With MACE-MPA-0 (machine-learned potential), we obtain for O₄TiV (space group I4̄m2, #119) (biaxially strained by -1% in the (110) plane) an energy relative to the unstrained cell of 1.485 meV/atom and a mean in-plane stress, positive in tension of -2.062 GPa.

With DFT-PBE, we obtain for Bi2RuFeO6 (space group R3) (+3% biaxial strain in the (0001) plane, other dimensions held) (remark: doubtful) an energy relative to the unstrained cell of 23.61 meV/atom and a mean in-plane stress, positive in tension of 9.054 GPa.

Calculations on N₆Nb₃TaTi₂ (space group Cm, #8) (biaxially strained by -1.2% in the (100) plane) with DFT-PBE yield an energy relative to the unstrained cell of 7.258 meV/atom and a mean in-plane stress, positive in tension of -9.399 GPa.

With MACE-MPA-0 (machine-learned potential), we obtain for Ag₂In (space group Cm, #8) (biaxially strained by -2.4% in the (001) plane) an energy relative to the unstrained cell of 4.935 meV/atom and a mean in-plane stress, positive in tension of -1.736 GPa.

Calculations on Co₂Fe₅NiPd₂ (space group Amm2, #38) (+2% strain applied along the [100] axis) with EAM (force field) (remark: doubtful: it relaxed to a cell whose proportions differ from the given one's by over 8%) yield an energy relative to the unstrained cell of 0.852 meV/atom and a uniaxial stress, positive in tension of 1.082 GPa.

With DFT-PBE, we obtain for AgAl₉CuIr (space group P4mm, #99) (biaxially strained by +0.75% in the (001) plane) (remark: doubtful) an energy relative to the unstrained cell of 0.792 meV/atom.

Calculations on rhombohedral antimony (+1% strain applied along the [112̄0] axis) with DFT-PBE yield an energy relative to the unstrained cell of 0.619 meV/atom and a uniaxial stress, positive in tension of 0.607 GPa.

With RPBE+D3, we obtain for wurtzite aluminum antimonide (-2.25% strain applied along the [0001] axis) an energy relative to the unstrained cell of 5.229 meV/atom and a uniaxial stress, positive in tension of -2.420 GPa.

With DFT (r2SCAN), we obtain for a 2D form of Pd₂S₂SeTe (biaxial in-plane strain ε = +1%) (remark: doubtful: it includes the strain energy of another functional's geometry) an energy relative to the unstrained cell of 4.642 meV/atom.

Calculations on In3PAs2 (space group I-4m2) (+3% biaxial strain in the (001) plane, other dimensions held) with GFN1-xTB (tight binding) yield an energy relative to the unstrained cell of 17.45 meV/atom and a mean in-plane stress, positive in tension of 3.161 GPa.

With PET-OMat-S (machine-learned potential), we obtain for C₂PbSi (space group P3m1, #156) (biaxially strained by -3% in the (0001) plane) an energy relative to the unstrained cell of 24.71 meV/atom and a mean in-plane stress, positive in tension of -9.666 GPa.

Calculations on AgInCuSn (space group Pmn21) (+3.6% shear strain between [100] and [010]) with CHGNet 0.3.0 (machine-learned potential) (remark: doubtful: it relaxed to a cell whose proportions differ from the given one's by over 8%) yield an energy relative to the unstrained cell of 0.312 meV/atom and a shear stress of 0.130 GPa.

Calculations on Mg5ZnO6 (space group C2/m) (+1.5% biaxial strain in the (010) plane, other dimensions held) with SevenNet-l3i5 (machine-learned potential) yield an energy relative to the unstrained cell of 4.858 meV/atom and a mean in-plane stress, positive in tension of 5.210 GPa.

Calculations on O₈SiSn₃ (space group R3̄, #148) (biaxially strained by +0.8% in the (0001) plane) with rigid-ion Morse (force field) yield an energy relative to the unstrained cell of 2.287 meV/atom and a mean in-plane stress, positive in tension of 4.385 GPa.

With MACE-MPA-0+D3(BJ) (machine-learned potential), we obtain for Al₃GaMg₂O₈ (space group Cm, #8) (+1.2% strain applied along the [010] axis) an energy relative to the unstrained cell of 0.595 meV/atom and a uniaxial stress, positive in tension of 1.544 GPa.

Calculations on Bi2AuCuS4 (space group Pm) (+1.5% biaxial strain in the (001) plane) with MACE-MPA-0 (machine-learned potential) yield an energy relative to the unstrained cell of 2.206 meV/atom and a mean in-plane stress, positive in tension of 0.974 GPa.